First-principles data

crystal	system	theory	remark	vertical trap level above EV of ZnO, charge state -1 → 0 [eV]	Franck-Condon relaxation energy in charge state 0 after the vertical transition from -1 [eV]	ΔQ = (Σ mi ΔR_i²)^½ between charge states 0 and -1 [amu^½ Å]
interstitial H near the interface of amorphous Al2O3 on ZnO(11-20)	0.8 Å into ZnO from interface 1, charge +1 configuration bonded to 1 O, charge -1 configuration bonded to 2 Zn	DFT-HSE06	one site in one model; a metastable level; this method missed its lab check; includes rebonding	0.43	0.94	7.4